Task: estimate the PBEsol on HSE06 geometries result for Ti on Ga's site next to interstitial H in β-Ga2O3 (space group C2/m) (charge +1, spin 1/2, on the Ga site with 6 O at a mean 2.00 Å, about C1 symmetry, nucleus: Ga with 4 O at 1.83 to 1.88 Å, 3.46 Å from the atom with the most spin).
Answer: nuclear quadrupole coupling constant (NQCC) of gallium-69 17.5 MHz and net spin within the atom's Voronoi cell 0.001 electrons

Q: What does PBEsol on HSE06 geometries give for Ir on Ga's site in wurtzite GaN (space group P63mc) (charge 0, spin 1, about Cs symmetry, nucleus: Ga with 4 N at 1.94 to 1.96 Å, 3.22 Å from the atom with the most spin, mean of 2 alike)?
A: The nuclear quadrupole coupling constant (NQCC) of gallium-69 is 5.53 MHz and the net spin within the atom's Voronoi cell is 0.011 electrons.